Fe2AlSi (Fm-3m)
functional: r²SCAN
remark: the magnetic order is undecided
total magnetic moment per atom: 0.09 μB/atom

tetragonal Ge1 Hf2 O6 (No. 136)
functional: PBE
total magnetic moment per atom: 0.00 μB/atom

monoclinic Ag1 Ir1 O8 S2 (No. 12)
functional: r²SCAN
total magnetic moment per atom: 0.00 μB/atom

trigonal Al1 Be2 Sc1 Te5 (No. 156)
functional: r²SCAN+rVV10
total magnetic moment per atom: 0.00 μB/atom